Simulation summary

Calculations on gaseous PtOF2 (name: difluorooxoplatinum) with ωB97M-V//ωB97X-D3(BJ) yield a Pt 5d character of the vertically ionized orbital of 57 %, a F 2p character of the vertically ionized orbital of 42 % and a √⟨r²⟩ of the orbital emptied upon vertical ionization of 1.4 Å.
Calculations on the loss of one F atom from adsorbed AlF2 to the Rh(111) surface, leaving AlF* and F* with optB88-vdW//rev-vdW-DF2 (remark: the same calculation in rev-vdW-DF2 missed its lab check) yield a forward activation barrier from the adsorbed reactant of 1.25 eV.
Calculations on a single interstitial Ru atom in a-Nb2O5 (average of the lowest-energy sites of the cells) with PBEsol on r²SCAN geometries (remark: not checked against measurements; a learned potential made the glass; this method may prefer other sites; charge or spin leaves the guest in some cells) yield a (0/+1) level relative to the valence band maximum of 2.43 eV.
With r²SCAN+rVV10, we obtain for a neutral S atom on C's site in H-covered 4H-SiC(000-1) (0.98 nm² cell) (remark: includes a rearrangement of the surface; its k-points omit Γ, so the gap may be too wide) a highest occupied level of the slab (with S in the third atomic layer, relative to vacuum) of -1.77 eV, a lowest unoccupied level of the slab (with S in the third atomic layer, relative to vacuum) of -0.73 eV, a highest occupied level of the slab (with S in the fifth atomic layer, relative to vacuum) of -1.67 eV and a lowest unoccupied level of the slab (with S in the fifth atomic layer, relative to vacuum) of -0.93 eV.
Calculations on the dissociation of adsorbed MoO2(NH2) into adsorbed MoO(NH2) and O on Mo/N-terminated β-Mo2N(001) with r²SCAN+rVV10//rev-vdW-DF2 (remark: this method puts whole depositions too far uphill) yield a reaction energy with each species adsorbed separately of 0.33 eV.
With r²SCAN+rVV10, we obtain for a gain peak (mostly the rock of CH3 bonded to N; the lower in wavenumber of 2 such) in the infrared difference spectrum (after less before, reacting groups only, field normal to the surface, 20 cm-1 line width) of the step Si-H* + HfCp(NMe2)3 → Si-Hf(C5H5)(NMe2)2* + HNMe2 on Si(100)-(2×1) with the dangling bond of each dimer atom saturated by H (lateral cell size 1.2 nm²) (remark: not checked against measurements; this method's intensities are noisy on Si and Ge, and weak ones by twofold or more; the product may have lower forms) an infrared intensity per cell of a single line as high as the gain peak of 1.8 km/mol.
With HSE06 ΔSCF on r²SCAN geometries, we obtain for the point defect Sn_In in InGaZnO4 [P2/m, #10] (Ga and Zn ordered in rows, charge +1, on the In site with 6 O at 2.17 to 2.23 Å, atom: Sn with 6 O at 2.08 to 2.13 Å, part of the defect) (remark: such values missed their lab check, which had only other elements) a Sn 3d BE shift referenced to the tin-on-gallium defect with charge +1 of -0.30 eV.
With PBE0-D3(BJ)/SMD//B3LYP-D4, we obtain for HF2⁻ attack on an In(OH)2(H2O)-PH2 cluster representing InP with In–P bond rupture in aqueous medium (3 additional explicit H₂O, etchant at 1 mol L⁻¹, path starting with binding of the new group at the metal center) (remark: this method missed its lab check; includes the metal's uptake of water; the metal may hold too few waters) a product-complex free energy at 25 °C, referenced to the free reactants of 13.7 kJ mol⁻¹.
With r²SCAN+rVV10 + spin-orbit coupling, we obtain for an adatom of Au on free-standing monolayer SnS (puckered) (remark: such values missed their lab check) a (0/+1) level relative to the valence band maximum of 0.73 eV, a (0/+1) level's depth below the conduction band minimum of 1.05 eV, a position of the +1/0 defect transition level relative to E_vac of -4.23 eV, a (−1/0) level relative to the valence band maximum of 1.17 eV, a (−1/0) level's depth below the conduction band minimum of 0.62 eV and a position of the 0/-1 defect transition level relative to E_vac of -3.79 eV.
With HSE06 on r²SCAN geometries, we obtain for an O atom (neighbours Ga at 1.84 Å (which has 5 O), In at 2.07 Å (4 O), In at 2.15 Å (6 O); 3.86 Å from the defect) at interstitial H (charge -1; as H on metal; nearest metals Zn at 1.7 Å, In at 1.9 Å, In at 2.8 Å, Zn at 3.0 Å and Zn at 3.2 Å) in non-crystalline In–Ga–Zn oxide with [In]:[Ga]:[Zn] = 3:1:2 (remark: such values missed their lab check; a learned potential made the glass; usually not the lowest form at this charge; includes a lasting rearrangement of the glass) a ¹⁷O quadrupolar coupling constant C_Q of 5.11 MHz and an asymmetry ηQ of the quadrupole coupling tensor of 0.27.
Calculations on the transition state for gas-phase ligand exchange between Ga(CH3)3 and SiH2I2 to give Ga(CH3)2I and SiH2ICH3 (on the singlet surface) with ωB97X-D3(BJ) yield a d(Ga–C) of the breaking bond of 2.37 Å, a bond order (Mayer) of the Ga–C bond undergoing cleavage of 0.29, a d(Si–I) of the breaking bond of 2.59 Å, a bond order (Mayer) of the Si–I bond undergoing cleavage of 0.78, an incipient Ga–I bond distance of 2.61 Å and a Mayer bond order of the incipient Ga···I bond of 0.60.
Calculations on the reaction PhSH → S* + C6H5* + H* (in which further bonds part too; PhSH = benzenethiol) on bare (110) face of molybdenum (1.12 nm² periodic slab, gas held at 10 Pa) with transition-state theory on r²SCAN+rVV10 (remark: this method missed its lab check on sticking probabilities; other bonds change too; with estimated vibrations) yield a log10(r_net / s⁻¹) per site at 150 °C, competing reactions neglected of 4.4, a log10(r_net / s⁻¹) per site at 250 °C, competing reactions neglected of 4.3, a log10(r_net / s⁻¹) per site at 350 °C, competing reactions neglected of 4.3 and a log10(r_net / s⁻¹) per site at 450 °C, competing reactions neglected of 4.3.